DFT results

| crystal | symmetry | method | result |
|---|---|---|---|
| hexagonal Fe5Sb4 | P63/mmc | r2SCAN | average volume per atom 17.7 Å³/atom |
| tetragonal ordered W0.5Mo0.5F3 | P4/mmm | r2SCAN+U | density 4.67 g/cc; energy above the convex hull of competing phases 13 meV atom⁻¹ |